{"formula": "bare TiN(100)", "case": "reaction Hacac → C5H7O2* + H* (by C-H scission, with the H going to the surface's N; Hacac = acetylacetone (enol)), 1.16 nm² cell", "xc": "RPBE//r²SCAN+rVV10", "remark": "r2SCAN+rVV10 missed its lab check on barriers", "activation barrier (from the adsorbed state) [eV]": 1.36, "transition-state energy (relative to the separated reactants) [eV]": 1.26}
{"formula": "SnO2(110) (rutile, fluorinated, terminal F: 4.7 nm⁻², bridging F: 4.7 nm⁻²)", "case": "etch step *SnF + *O + HF(g) + H2O(g) → *SnF-F + *O-H + H2O(g) (HF splitting its H-F bond over SnF and O, with H2O as the proton's relay), 1.29 nm² surface cell", "xc": "RPBE//r²SCAN+rVV10", "remark": "not checked against measurements; a barrierless path may exist; a higher saddle may lie on the way; sensitive to the slab's thickness; the products lie above the transition state; the saddle covers only a later part of the step", "activation barrier (from the start of the path) [eV]": 0.28, "transition-state energy (relative to the separated reactants) [eV]": 0.05}
{"formula": "clean GaAs (110)", "case": "reaction N (adatom) + As (top layer) → N (top layer) + As (adatom) (an adatom's exchange into the top layer), 1.35 nm² surface cell", "xc": "rev-vdW-DF2//r²SCAN+rVV10", "remark": "not checked against measurements", "activation barrier (from an intermediate) [eV]": 1.13, "reverse barrier [eV]": 1.22}
{"formula": "β-Si3N4(0001) with 6.0 OH and 6.0 NH per nm²", "case": "etch step (*N)2(*NH)Si(OH) + HF(g) → (*N)2SiF(OH)···*NH2 (HF adding across the Si-N back bond (to *NH)), 1.50 nm² cell", "xc": "RPBE//r²SCAN+rVV10", "remark": "r2SCAN+rVV10 missed its lab check on barriers; the surface is metastable, as it has a lower form", "activation barrier (from the adsorbed state) [eV]": 1.39, "transition-state energy (relative to the separated reactants) [eV]": 1.12, "reverse barrier (from an intermediate) [eV]": 0.24}
{"formula": "pristine Si(100) with tilted dimers in a p(2×2) arrangement", "case": "reaction Ge2H6 → GeH3* + GeH3*, 1.18 nm² supercell", "xc": "rev-vdW-DF2//r²SCAN+rVV10", "remark": "r2SCAN+rVV10 missed its lab check on barriers; a lower path may exist", "activation barrier (from the adsorbed state) [eV]": 0.63, "transition-state energy (relative to the separated reactants) [eV]": -0.04}
{"formula": "Cu2O(100) model of the Cu native oxide, with 5.6 bridging OH sites per nm²", "case": "reaction Ru(PhEt)(Et-chd) → C16H21Ru* + H* (by C-H scission; Ru(PhEt)(Et-chd) = (1-ethyl-1,4-cyclohexadiene)(ethylbenzene)ruthenium), 1.43 nm² supercell", "xc": "r²SCAN+rVV10", "remark": "this method missed its lab check on barriers; a lower path may exist; crowded by its periodic images", "activation barrier (from the adsorbed state) [eV]": 1.50, "transition-state energy (relative to the separated reactants) [eV]": 0.29}
{"formula": "SiO2(101) surface (α-cristobalite) bearing 4.9 OH/nm² as single silanols", "case": "reaction O-Mo(NtBu)2(NMe2)* + H2S → O-Mo(NtBu)2(SH)* + HNMe2 (co-reactant's ligand exchange; following O-H* + Mo(NtBu)2(NMe2)2 → O-Mo(NtBu)2(NMe2)* + HNMe2; the grafted Mo is bonded to one O of the surface), 1.63 nm² surface cell", "xc": "ωB97M-V//r²SCAN+rVV10", "remark": "r2SCAN+rVV10 missed its lab check on barriers", "activation barrier (from an intermediate) [eV]": 0.65, "transition-state energy (relative to the separated reactants) [eV]": -0.03, "reverse barrier (from an intermediate) [eV]": 0.89, "overall barrier (largest rise from any state to a later one, desorption included) [eV]": 0.92}
{"formula": "hydrogen-passivated germanium (110) surface outside the reaction site", "case": "reaction B2H6(g) → BH3* + BH3(g) (dissociative adsorption) at two bonded surface atoms (bare Ge and bare Ge), 1.36 nm² surface cell", "xc": "HSE06-D3(BJ)//r²SCAN+rVV10", "remark": "r2SCAN+rVV10 missed its lab check on barriers; the products lie above the transition state; the saddle covers only part of the step", "activation barrier (from the adsorbed state) [eV]": 0.51, "transition-state energy (relative to the separated reactants) [eV]": 0.13, "overall barrier (largest rise from any state to a later one, desorption included) [eV]": 1.43}
{"formula": "clean m-HfO2(-111)", "case": "etch step *HfBr + HBr(g) → *HfBr-Br + H (on 1 O) (HBr splitting its H-Br bond; once the site has reacted with 1 HBr), 1.31 nm² surface cell", "xc": "HSE06-D3(BJ)//r²SCAN+rVV10", "remark": "not checked against measurements; the saddle may be that of another motion", "activation barrier (from an intermediate) [eV]": 0.37, "transition-state energy (relative to the separated reactants) [eV]": -0.46}
{"formula": "Cl-covered Si0.5Ge0.5(100) surface (2×1, 1 Cl on each dimer atom)", "case": "etch step (*Ge)(*Si)GeCl2 + HCl(g) → (*Si)GeCl3 + *GeH (HCl breaking the Ge-Ge back bond; once the site has reacted with 1 Cl2), at the Ge that starts bonded to Cl at 2.18, Cl at 2.27, Si at 2.44 and Ge at 2.52 Å, whose 2.52 Å bond breaks, 1.22 nm² cell", "xc": "rev-vdW-DF2//r²SCAN+rVV10", "remark": "r2SCAN+rVV10 missed its lab check on barriers; includes the strain of a crowded layer; one random arrangement of the alloy", "activation barrier (from the adsorbed state) [eV]": 1.31, "transition-state energy (relative to the separated reactants) [eV]": 1.15, "reverse barrier [eV]": 1.33, "overall barrier (largest rise from any state to a later one) [eV]": 1.31}
{"formula": "amorphous Al2O3 with 7.2 OH per nm²", "case": "reaction C8H17S* → C8H16 + SH* at a full inhibitor layer of 1-octanethiol (bound by OctSH + OH* → C8H17S* + H2O; 4.5 per nm²), 1.11 nm² cell", "xc": "r²SCAN+rVV10", "remark": "this method missed its lab check on layers' densities and losses; one patch of a glass that a learned potential made; the slab has a lower form", "activation barrier [eV]": 2.23, "reaction energy (to the adsorbed products) [eV]": 0.98, "reaction energy (to the separated products) [eV]": 1.56, "desorption energy of the gaseous product [eV]": 0.58}
{"formula": "bare W(110) surface", "case": "reaction C4H12NSi* + H2O → C4H13NSi + OH* at a full inhibitor layer of bis(dimethylamino)dimethylsilane (bound by SiMe2(NMe2)2 → SiC4H12N* + C2H6N*; 1.3 per nm²), 1.48 nm² supercell", "xc": "r²SCAN+rVV10", "remark": "this method missed its lab check on layers' densities and losses; the products lie above the transition state", "activation barrier (from the adsorbed state) [eV]": 0.28, "transition-state energy (relative to the separated reactants) [eV]": -0.08}
{"formula": "strained Si0.75Ge0.25(001)-(2×1):H, lattice-matched in plane to Si (strain −1.0%)", "case": "reaction H* + H* → H2(g) (recombinative desorption) at the two atoms of one dimer (Si-H and Ge-H), 2.36 nm² surface cell", "xc": "HSE06-D3(BJ)//r²SCAN+rVV10", "remark": "r2SCAN+rVV10 missed its lab check on barriers; a higher saddle may lie on the way; one random arrangement of the alloy; other bonds change too; the surface rearranged as it relaxed", "activation barrier [eV]": 2.27, "reverse barrier (from the adsorbed products) [eV]": 0.57}